DFT results

Formula & Space group & System & Method & Remark & W$_{sep}$(with Cd) − W$_{sep}$(pure) per Cd atom for rigid cleavage [eV] & σ$_{max}$ of the rigid traction–separation curve (estimated at the r²SCAN peak position) [GPa] & Estimated change in peak cohesive stress (σ$_{max}$ − σ$_{max}$,pure)/σ$_{max}$,pure at the r2SCAN peak-traction opening [%] \\
\hline
Ir & Fm-3m & cleavage through a sheet of Cd on Ir sites in the (111) plane, 3.91 Cd per nm² or 1 per 4 primitive cells of the plane, neutral cell, cut between atomic planes 2.22 Å apart & r2SCAN+rVV10 on r2SCAN geometries & not checked against measurements & -0.82 & 39.8 & -11.6 \\